Calculated properties

C₆Br₄O₆Ru₂ (No. 12), P = 2 GPa; rVV10; lowest optical phonon at the zone centre (negative if imaginary) 32.54 cm⁻¹
TaF4 (Fmmm); rVV10 (remark: doubtful: it relaxed to a cell whose proportions differ from the given one's by over 8%); density of states within about 0.4 eV of the Fermi level 0.565 states/eV per atom; highest zone-centre vibration of the computed cell 596.8 cm⁻¹